DFT results

formula; case; method; remark; net per-cycle Nb growth at 200 °C [atoms/nm²]; net per-cycle Si growth at 200 °C [atoms/nm²]; net per-cycle Nb growth at 300 °C [atoms/nm²]; net per-cycle Si growth at 300 °C [atoms/nm²]; net per-cycle Nb growth at 400 °C [atoms/nm²]; net per-cycle Si growth at 400 °C [atoms/nm²]
NbSi2-on-NbSi2(10-12) thermal ALD (Si-terminated starting surface, NbF5 pulse then Si3H8 pulse); doses: 10 Pa for 2 s then 100 Pa for 10 s, with 5 s purges; a mean-field microkinetic model on r2SCAN+rVV10//rev-vdW-DF2 (worse than guessing on published processes); "this model missed its lab check; saturation is unsure, as dense layers rebuild the surface; self-limited growth; the amount may depend on the film's assumed reach"; 12; 25; 13; 27; 14; 27